Computed values

Within DFT-r2SCAN, Ta₄NbW₄ (space group #139) is found to have a permittivity at 633 nm (ε1) of -1.2 and a permittivity at 633 nm (ε2) of 20. IrZn5 (space group Cmmm) was studied in DFT-r2SCAN, where its permittivity at 633 nm (ε1) equals -3.8 and its permittivity at 633 nm (ε2) equals 18. LaNiPdAl (space group #160) was studied in DFT-r2SCAN, where its permittivity at 633 nm (ε1) equals -4.3 and its permittivity at 633 nm (ε2) equals 17. Ca₂Rh₄AgSb₃ (space group #115) was studied in DFT-r2SCAN, where its permittivity at 633 nm (ε1) equals -4.3 and its permittivity at 633 nm (ε2) equals 14. Within DFT-r2SCAN, CaNiAu (space group #74) is found to have a permittivity at 633 nm (ε1) of -7.5 and a permittivity at 633 nm (ε2) of 16. Within DFT-r2SCAN, Zr₂IrGa (space group #11) is found to have a permittivity at 633 nm (ε1) of 3.1 and a permittivity at 633 nm (ε2) of 22. Ba₂RuPdGa₆ (space group #166) was studied in DFT-r2SCAN, where its permittivity at 633 nm (ε1) equals 4.3 and its permittivity at 633 nm (ε2) equals 15. RhZn3 (space group Pmmn) was studied in DFT-r2SCAN, where its permittivity at 633 nm (ε1) equals -3.0 and its permittivity at 633 nm (ε2) equals 18. Within DFT-r2SCAN, YIrPtGe₂ (space group #129) is found to have a permittivity at 633 nm (ε1) of -2.1 and a permittivity at 633 nm (ε2) of 17. Within DFT-r2SCAN, MgPt7As2 (space group I4/mmm) is found to have a permittivity at 633 nm (ε1) of -2.8 and a permittivity at 633 nm (ε2) of 25. Within DFT-r2SCAN, Ta₃Si (space group #62) is found to have a permittivity at 633 nm (ε1) of 5.7 and a permittivity at 633 nm (ε2) of 24. Y₂ScIn₃ (space group #123) was studied in DFT-r2SCAN, where its permittivity at 633 nm (ε1) equals -3.5 and its permittivity at 633 nm (ε2) equals 23. Within DFT-r2SCAN, Ca2Ag3Zn2 (space group C2/m) is found to have a permittivity at 633 nm (ε1) of -12 and a permittivity at 633 nm (ε2) of 10. Ca₂Ni₃GaSi₄ (space group #115) was studied in DFT-r2SCAN, where its permittivity at 633 nm (ε1) equals -1.8 and its permittivity at 633 nm (ε2) equals 10. KCr2O4 (space group P2/m) was studied in r2SCAN+U, where its permittivity at 633 nm (ε1) equals 2.8 and its permittivity at 633 nm (ε2) equals 0.75. YCu₆O₈Cl (space group #225) was studied in DFT-r2SCAN, where its permittivity at 633 nm (ε1) equals 3.6 and its permittivity at 633 nm (ε2) equals 6.0. Within DFT-r2SCAN, Ti4Co3Rh (space group R-3m) is found to have a permittivity at 633 nm (ε1) of 12 and a permittivity at 633 nm (ε2) of 19. Sr3CaMg4 (space group P4/mmm) was studied in DFT-r2SCAN, where its permittivity at 633 nm (ε1) equals -4.8 and its permittivity at 633 nm (ε2) equals 12. Within DFT-r2SCAN, La₃Rh₂PtIn₃ (space group #189) is found to have a permittivity at 633 nm (ε1) of 3.0 and a permittivity at 633 nm (ε2) of 20. Mg₂Zn₃Al₂ (space group #12) was studied in DFT-r2SCAN, where its permittivity at 633 nm (ε1) equals -29 and its permittivity at 633 nm (ε2) equals 32. Within DFT-r2SCAN, Zr₆Zn₂₃As (space group #225) is found to have a permittivity at 633 nm (ε1) of 2.8 and a permittivity at 633 nm (ε2) of 22. Within DFT-r2SCAN, SrAg₂Au₃ (space group #63) is found to have a permittivity at 633 nm (ε1) of -11 and a permittivity at 633 nm (ε2) of 16. Within DFT-r2SCAN, Sc4NiRh2Au (space group R-3m) is found to have a permittivity at 633 nm (ε1) of -3.5 and a permittivity at 633 nm (ε2) of 8.0. HfZr₅N₆ (space group #12) was studied in DFT-r2SCAN, where its permittivity at 633 nm (ε1) equals -15 and its permittivity at 633 nm (ε2) equals 1.5. Within DFT-r2SCAN, Pd₅ZnSi (space group #123) is found to have a permittivity at 633 nm (ε1) of -4.4 and a permittivity at 633 nm (ε2) of 21. Within DFT-r2SCAN, CaCuZn (space group Pnma) is found to have a permittivity at 633 nm (ε1) of -11 and a permittivity at 633 nm (ε2) of 17. Within DFT-r2SCAN, HfZrBiP (space group #187) is found to have a permittivity at 633 nm (ε1) of 5.2 and a permittivity at 633 nm (ε2) of 17. Ru₂VGe (space group #123) was studied in DFT-r2SCAN, where its permittivity at 633 nm (ε1) equals 22 and its permittivity at 633 nm (ε2) equals 31. LaNi₂Si₂N (space group #139) was studied in DFT-r2SCAN, where its permittivity at 633 nm (ε1) equals 1.8 and its permittivity at 633 nm (ε2) equals 7.8. Zr2MnFe (space group P4/mmm) was studied in DFT-r2SCAN, where its permittivity at 633 nm (ε1) equals 0.77 and its permittivity at 633 nm (ε2) equals 13. SrAu₂Ga₃ (space group #12) was studied in DFT-r2SCAN, where its permittivity at 633 nm (ε1) equals -11 and its permittivity at 633 nm (ε2) equals 16. Y₂Cu₃Si (space group #69) was studied in DFT-r2SCAN, where its permittivity at 633 nm (ε1) equals -11 and its permittivity at 633 nm (ε2) equals 12.